DFT results

Q: What does r2SCAN meta-GGA give for the (100) surface of Cu3SbS4 (space group Pmn21) (ending in Cu2S2 over CuSbS2)?
A: The electron work function is 5.68 eV.

Q: What does r2SCAN meta-GGA give for a (101)-oriented W$_{3}$P surface (space group I-42m, No. 121) (terminated by half a plane of P over W)?
A: The electron work function is 4.51 eV.

Q: What does r2SCAN meta-GGA give for a (20-1)-oriented Y$_{2}$Fe$_{2}$Si$_{2}$C surface (space group C2/m, No. 12) (terminated by Si over Fe)?
A: The electron work function is 4.86 eV.

Task: estimate the r2SCAN+rVV10 result for the (101) surface of La2BiN (space group P4/nmm) (ending in La over N).
Answer: electron work function 1.80 eV

Q: What does r2SCAN meta-GGA give for a (0001)-oriented 6H-barium ruthenate surface (terminated by 3 O over Ba)?
A: The electron work function is 4.10 eV.

Task: estimate the r2SCAN meta-GGA result for a (10-10)-oriented ZrNiAl-type YbPdSn surface (terminated by Sn over Pd).
Answer: electron work function 4.39 eV

Task: estimate the r2SCAN meta-GGA result for a (211)-oriented Ag$_{3}$Sn$_{2}$Ge$_{3}$P$_{6}$ surface (space group I-43m, No. 217) (terminated by Ge$_{2}$P$_{2}$ over 2 Ag).
Answer: electron work function 4.98 eV

Task: estimate the r2SCAN meta-GGA result for a (01-12)-oriented Mg$_{2}$B surface (space group R3m, No. 160) (terminated by 2 Mg over Mg).
Answer: electron work function 3.49 eV

Q: What does r2SCAN meta-GGA give for a (001)-oriented ScNiP surface (space group Pnma, No. 62) (terminated by Ni over P)?
A: The electron work function is 4.02 eV.

Q: What does r2SCAN meta-GGA give for a (011)-oriented Zr$_{3}$TiBi$_{2}$ surface (space group Immm, No. 71) (terminated by half a plane of Bi over Zr)?
A: The electron work function is 3.89 eV.

Task: estimate the r2SCAN meta-GGA result for a (001)-oriented Mg$_{5}$Rh surface (space group C2/m, No. 12) (terminated by Mg over Mg and Rh).
Answer: electron work function 3.42 eV

Task: estimate the r2SCAN meta-GGA result for the (100) surface of VH2 (space group I4/mmm) (ending in VH2 over VH2).
Answer: electron work function 3.16 eV

Q: What does r2SCAN meta-GGA give for a (111)-oriented HfNiIrAl surface (space group F-43m, No. 216) (terminated by half a plane of Ni over Hf)?
A: The electron work function is 3.57 eV.

Q: What does r2SCAN meta-GGA give for a (110)-oriented ZnIn$_{4}$Ga surface (space group I422, No. 97) (terminated by 2 In over In)?
A: The electron work function is 4.05 eV.

Q: What does r2SCAN meta-GGA give for a (001)-oriented TiTaC$_{2}$ surface (space group P4/mmm, No. 123) (terminated by TiC over TaC)?
A: The electron work function is 4.01 eV.

Task: estimate the r2SCAN+rVV10 result for a (100)-oriented SrBi$_{3}$ surface (space group Pm-3m, No. 221) (terminated by 2 Bi over SrBi).
Answer: electron work function 4.46 eV

Q: What does r2SCAN+rVV10 give for a (101)-oriented Ba$_{2}$Sc$_{2}$Bi$_{2}$S surface (space group I4/mmm, No. 139) (terminated by Bi over Sc)?
A: The electron work function is 3.94 eV.

Task: estimate the r2SCAN meta-GGA result for the (001) surface of ZrMnGe (space group Pnma) (ending in Mn over Mn).
Answer: electron work function 3.91 eV

Task: estimate the r2SCAN meta-GGA result for a (111)-oriented NpBe$_{13}$ surface (space group Fm-3c, No. 226) (terminated by 3 Be over Np).
Answer: electron work function 3.98 eV

Q: What does r2SCAN meta-GGA give for a (0001)-oriented HfZr$_{3}$Ru$_{4}$ surface (space group R-3m, No. 166) (terminated by half a plane of Ru over Zr, Ru, Zr, Ru and Hf)?
A: The electron work function is 3.61 eV.

Task: estimate the r2SCAN meta-GGA result for a (010)-oriented ScTi$_{9}$N$_{9}$ surface (space group P-1, No. 2) (terminated by Ti over TiN).
Answer: electron work function 3.78 eV

Q: What does r2SCAN meta-GGA give for a (010)-oriented Mg$_{2}$PdGa$_{2}$ surface (space group C2/m, No. 12) (terminated by Mg$_{2}$PdGa$_{2}$ over Mg$_{2}$PdGa$_{2}$)?
A: The electron work function is 4.19 eV.

Task: estimate the r2SCAN meta-GGA result for the (110) facet of CuMg3O4 (space group Pm-3m) (Mg2O2 termination above CuMgO2).
Answer: electron work function 3.29 eV

Q: What does r2SCAN meta-GGA give for a (001)-oriented VMo$_{2}$O$_{6}$ surface (space group P4$_{2}$/mnm, No. 136) (terminated by half a plane of VO$_{2}$ over Mo)?
A: The electron work function is 4.26 eV.

Q: What does r2SCAN meta-GGA give for a (001)-oriented SrPdPt surface (space group Imma, No. 74) (terminated by half a plane of Pd over Sr)?
A: The electron work function is 3.10 eV.

Q: What does r2SCAN meta-GGA give for the (001) surface of CeIr2Si2 (space group I4/mmm) (ending in Ce over Si)?
A: The electron work function is 2.37 eV.

Q: What does r2SCAN meta-GGA give for the (110) surface of Li2AgSn (space group F-43m) (ending in Li2AgSn over Li2AgSn)?
A: The electron work function is 4.10 eV.

Task: estimate the r2SCAN meta-GGA result for the (110) surface of L12 TiZn3 (space group Pm-3m) (ending in TiZn over 2 Zn).
Answer: electron work function 3.90 eV

Task: estimate the r2SCAN meta-GGA result for the (10-10) surface of C40 CrSi2 (space group P6222) (ending in half a plane of Cr over 2 Si).
Answer: electron work function 4.10 eV
In experiments on CrSi2 (C40, P6222), the work function is 3.9 eV.

Task: estimate the r2SCAN meta-GGA result for a (100)-oriented L12 CuAu$_{3}$ surface (terminated by half a plane of Au over CuAu).
Answer: electron work function 4.93 eV

Task: estimate the r2SCAN meta-GGA result for the (010) facet of Co$_{3}$B (tricobalt boride) (space group Pnma, No. 62) (terminated by half a plane of Co over CoB).
Answer: electron work function 4.39 eV

Task: estimate the r2SCAN meta-GGA result for the (100) surface of La3Ni4Si4 (space group Immm) (ending in La3Ni4Si4 over La3Ni4Si4).
Answer: electron work function 3.48 eV